Task: estimate the DFT (PBE) result for CeRu₂Si₂ in I4/mmm (ε_biax = -1% in the (001) plane).
Answer: strain energy per atom 3.393 meV atom⁻¹ and ⟨σ_∥⟩ (tension positive) -2.913 GPa

Task: estimate the MACE-MPA-0 (machine-learned potential) result for Cd₆S₅Te in P3m1 (ε_biax = -2.25% in the (0001) plane, all other strains zero).
Answer: strain energy per atom 9.514 meV atom⁻¹ and ⟨σ_∥⟩ (tension positive) -2.546 GPa

Q: What does DFT (r2SCAN) give for Cd3Se2Te in P3m1 (+2% biaxial strain in the (0001) plane)?
A: The strain energy per atom is 5.994 meV atom⁻¹ and the ⟨σ_∥⟩ (tension positive) is 1.531 GPa.

Q: What does PET-OMat-S (machine-learned potential) give for Hf₂WMo₂C₅ in R3̄m (ε_biax = -3% in the (0001) plane)?
A: The strain energy per atom is 32.64 meV atom⁻¹ and the ⟨σ_∥⟩ (tension positive) is -16.06 GPa.

Q: What does PBE+D3(BJ) give for potassium chloride (ε_biax = -2.4% in the (001) plane)?
A: The strain energy per atom is 6.306 meV atom⁻¹ and the ⟨σ_∥⟩ (tension positive) is -1.460 GPa.

Q: What does r2SCAN+D3(BJ) give for In2Ga2Se3Te in P3m1 (-2.4% biaxial strain in the (0001) plane)?
A: The strain energy per atom is 10.53 meV atom⁻¹ and the ⟨σ_∥⟩ (tension positive) is -2.501 GPa.

Task: estimate the CHGNet 0.3.0 (machine-learned potential) result for ZrBeSi in P63/mmc (+1.5% biaxial strain in the (10-10) plane).
Answer: strain energy per atom 3.262 meV atom⁻¹ and ⟨σ_∥⟩ (tension positive) 2.387 GPa

Q: What does DFT (PBEsol) give for indium monoselenide in I4/mcm (uniaxial strain ε = -1% along [001])?
A: The strain energy per atom is 0.560 meV atom⁻¹ and the uniaxial stress (tension positive) is -0.671 GPa.